Calculations on the 119Sn Mössbauer spectrum of BaMgGa2Sn2 (space group P-3m1) with r²SCAN yield a δ(Sn) relative to CaSnO₃ or SnO₂ of 2.12 mm/s, a Sn Mössbauer ΔE_Q of 0.93 mm/s, a principal component of the electric field gradient at the tin site of -11.2 ×10²¹ V/m² and a Sn quadrupolar asymmetry parameter η_Q of 0.00.
With r2SCAN+rVV10, we obtain for the Mössbauer hyperfine parameters of 119Sn in SnSrCs₂Cl₆ (space group Fm3̄m, cubic) a δ(Sn) relative to CaSnO₃ or SnO₂ of 4.44 mm/s and a Sn Mössbauer ΔE_Q of 0.00 mm/s.
With r²SCAN, we obtain for the Mössbauer hyperfine parameters of 119Sn in SnNiGd (space group Pnma, orthorhombic) a δ(Sn) relative to CaSnO₃ or SnO₂ of 1.68 mm/s.
Calculations on the Mössbauer hyperfine parameters of 119Sn in SnFr₂S₄ (space group C2/m, monoclinic) with r2SCAN+rVV10 yield a δ(Sn) relative to CaSnO₃ or SnO₂ of 1.40 mm/s, a Sn Mössbauer ΔE_Q of 1.45 mm/s, a principal component of the electric field gradient at the tin site of -17.2 ×10²¹ V/m² and a Sn quadrupolar asymmetry parameter η_Q of 0.34.